Computed values

| formula | space group | case | theory | remark | result |
|---|---|---|---|---|---|
| interstitial H near the interface of SiO2 on relaxed Si0.25Ge0.75(001) | - | 8.6 Å into the Si0.25Ge0.75 from interface 1, bonded to 1 Ge + 1 Si at charge +1, bonded to 1 Si at charge -1 | HSE | one site in one model; a metastable level; this method missed its lab check; includes rebonding | defect level above the Si0.25Ge0.75 VBM for a change of charge from -1 to 0 with atoms frozen in the initial-state geometry -0.09 eV; relaxation energy after the vertical transition from charge -1 to 0 0.19 eV; offset ΔQ of the potential energy minima in the configuration coordinate diagram, 0/-1 8.2 amu^½ Å |
| β-Si3N4(0001) with 6.0 NH2 and 6.0 NH per nm² | - | band of the bend of NH bonded to two B and Si (the higher in wavenumber of 2 such; one mode per cell) at the reacting site after the step N-H* + B2H6 → N-B2H5* + H2, 1.5 nm² cell | GGA-PBEsol | not checked against measurements; the product may have lower forms; rough, from few k-points | in-plane IR intensity per cell (x + y) 78 km/mol |
| HfSiO4 | I41/amd | Cu on Hf's site, charge -1, spin 1, about C2v symmetry, nucleus: O with 1 Si at 1.63 Å, 1 Cu at 2.00 Å and 1 Hf at 2.14 Å, 2.0 Å from the atom with the most spin, mean of 2 alike | HSE | - | smallest-magnitude principal value of the ¹⁷O hyperfine tensor -8.96 MHz; principal component of A(¹⁷O) with the second-largest magnitude -9.35 MHz; ¹⁷O A-tensor eigenvalue of largest magnitude -72.0 MHz; core contribution to the ¹⁷O Fermi contact term 16.9 MHz |
| corundum (Al2O3) | - | La_Al–Ga_Al, in its lowest form at each charge | HSE | the supercell may bias an open shell's anisotropy; not checked against measurements | gradient of formation energy against tensile biaxial strain, (001) plane, charge +1, p-type limit (EF at VBM) -570 meV/%; minimum ∂E_form/∂ε over orientations, uniaxial tension along [100] with lateral relaxation, charge state +1, Fermi level at Ev -240 meV/%; strain coefficient of the formation energy (tension positive) for uniaxial loading along [100] with free lateral relaxation, most positive over orientations, charge +1, Fermi level at EV -169 meV/% |
| adsorbate-free 4H-SiC(11-20) surface | - | C atom (bonded to 3 H and N; the higher in binding energy of 2 such) of intact adsorbed SiMe3(NMe2), coverage 0.93 per nm² | r²SCAN+rVV10 | at best metastable, as a reacted form is lower | length of the C–H bond 1.09 angstrom; length of the C–N bond 1.50 angstrom; height above the topmost non-hydrogen atom of the adsorbate-free surface 2.3 angstrom |
| N2 adsorbed on Mo(110) precovered with 1.1 PhMe per nm² | - | 1.75 nm² cell | rev-vdW-DF2 | this method missed its lab check on clean surfaces | adsorption energy E_ads (negative = bound) -1.63 eV |
| baddeleyite-type HfO2 | - | Li_i–In_Hf, charge -1, spin 1/2, about C1 symmetry, nucleus: Hf with 7 O at 2.04 to 2.24 Å, 3.31 Å from the atom with the most spin | HSE | hardly checked against measurements for such a metal; this charge is never the stable one; the orbital term is left out, and may be large; the isotropic part lacks core polarization | principal component of A(¹⁷⁷Hf) with the smallest absolute value 12.3 MHz; ¹⁷⁷Hf A-tensor eigenvalue of intermediate magnitude 14.7 MHz; largest-magnitude principal value of the ¹⁷⁷Hf hyperfine tensor 15.0 MHz |
| wurtzite AlN | - | Li_Al–C_N, charge -2, C3v symmetry, local vibrational mode: the only one, mostly of atoms other than the defect's C and Li, in a phonon gap | PBEsol at r²SCAN's lattice | its lab check passed, but had no case like this | harmonic vibrational wavenumber 581 1/cm |
| Ru | P63/mmc | Ti-F pair (Ti on Ru's site and F off-centre on a vacant Ru site), 96-site supercell, 3.11 Å apart, on lattice sites 2.65 Å apart, sharing no host neighbours, F beside 3 Ru | r²SCAN | this method missed its lab check on indium's pairs in Cu and Ag; may include binding to the vacancy beside F; the interaction reaches far, so further shells and periodic images may matter | binding energy (positive for attraction) 0.079 eV |
| B2 Hf1 | P6/mmm | H_i migration, no tunneling, in the slowest direction, along [001] | r²SCAN + harmonic transition-state theory | not checked against measurements | common logarithm of the diffusion constant in m² s⁻¹ at 100 °C -23.8; common logarithm of the diffusion constant in m² s⁻¹ at 400 °C -15.7; common logarithm of the diffusion constant in m² s⁻¹ at 800 °C -12.0; diffusion activation energy Q (from the slope of the Arrhenius plot at 400 °C) 1.34 eV; common logarithm of the diffusion frequency factor D₀ in m²/s at 400 °C -5.7 |
| a single Co adatom on Rh(111) with a quarter monolayer of C | - | - | transition-state theory on PBEsol | not checked against measurements; the search for paths was incomplete; a lower route may have been missed; the added element's arrangement is assumed | jump rate per path along the easiest diffusion direction at 25 °C 2.1e-18 s⁻¹; jump rate per path along the easiest diffusion direction at 100 °C 2.9e-12 s⁻¹; jump rate per path along the easiest diffusion direction at 250 °C 2.9e-05 s⁻¹; jump rate per path along the easiest diffusion direction at 400 °C 0.22 s⁻¹ |
| amorphous ternary oxide containing indium and zinc in a mole ratio of 1 to 3 | - | O atom (bonded to 1 In and 3 Zn; 3.77 Å from the defect) at an O vacancy (charge +2; the missing O was bonded to 4 Zn; nearest metals Zn at 1.8 Å, Zn at 1.9 Å, Zn at 2.0 Å, Zn at 2.1 Å and Zn at 3.0 Å) | r²SCAN | such values missed their lab check; a learned potential made the glass | ¹⁷O C_Q -2.58 MHz; electric field gradient asymmetry parameter 0.44 |